First-principles data

formula & space group & functional & result \\
\hline
Ti2MnFeIr2Al2 & P-4m2, tetragonal & r2SCAN + SOC & Mn orbital magnetic moment (spin quantization axis along c) 0.054 Bohr magnetons; Fe orbital magnetic moment (spin quantization axis along c) 0.032 Bohr magnetons; Ti orbital moment for magnetization along the a axis 0.009 Bohr magnetons; Mn orbital moment for magnetization along the a axis 0.033 Bohr magnetons; Fe orbital moment for magnetization along the a axis 0.041 Bohr magnetons \\
Sc2CoPtC & P4/mmm, tetragonal & r2SCAN + SOC & Sc orbital magnetic moment (spin quantization axis along c) -0.010 Bohr magnetons; Co orbital magnetic moment (spin quantization axis along c) 0.047 Bohr magnetons; C orbital magnetic moment (spin quantization axis along c) -0.004 Bohr magnetons; Sc orbital moment for magnetization along the a axis -0.008 Bohr magnetons; Co orbital moment for magnetization along the a axis 0.029 Bohr magnetons \\
MnPd7As2 & I4/mmm, tetragonal & r2SCAN + SOC & Mn orbital magnetic moment (spin quantization axis along c) 0.014 Bohr magnetons; Mn orbital moment for magnetization along the a axis 0.014 Bohr magnetons \\
FePt4CuGa2 & P4/mmm, tetragonal & r2SCAN + SOC & Fe orbital magnetic moment (spin quantization axis along c) 0.019 Bohr magnetons; Fe orbital moment for magnetization along the a axis 0.053 Bohr magnetons; Pt orbital moment for magnetization along the a axis 0.025 Bohr magnetons \\
Ta3MnGa2C2 & P3m1 & r2SCAN + SOC & Mn orbital magnetic moment (spin quantization axis along c) 0.052 Bohr magnetons \\
FeNi2InN & P4/mmm & r2SCAN + SOC & In orbital moment for magnetization along the a axis -0.001 Bohr magnetons \\
Ti2FeAl2 & I41/amd, tetragonal & r2SCAN + SOC & Fe orbital magnetic moment (spin quantization axis along c) 0.016 Bohr magnetons; Fe orbital moment for magnetization along the a axis 0.015 Bohr magnetons \\
Y2MgCo & P4/mmm, tetragonal & r2SCAN + SOC & Y orbital magnetic moment (spin quantization axis along c) -0.005 Bohr magnetons; Y orbital moment for magnetization along the a axis -0.006 Bohr magnetons \\